Simulation summary

When tailed-C7 adsorbed on Ir(111) (tailed-C7: a ring of six bare carbon atoms with a seventh on it) is calculated with RPBE//rev-vdW-DF2 (remark: the same calculation in rev-vdW-DF2 missed its lab check), the formation energy (against CH4(g) and H2(g)) is 15.56 eV.